First-principles data

A surface Ta atom (bonded to 5 N, and to C of the adsorbate; 0.6 Å below the adsorbate-free surface's top heavy atom; one of 3 alike) beside intact adsorbed aniline on bare cubic TaN(100), distorted (coverage 0.65 per nm²) was studied in PBEsol ΔSCF on r2SCAN+rVV10 geometries (remark: its lab check passed, but had no case like this; the thin slab distorts; the surface is metastable, as it has a lower form; the slab is probably too thin, so it may be 0.4 eV off), where its XPS chemical shift of Ta 4f7/2 from the substrate component equals -0.21 eV.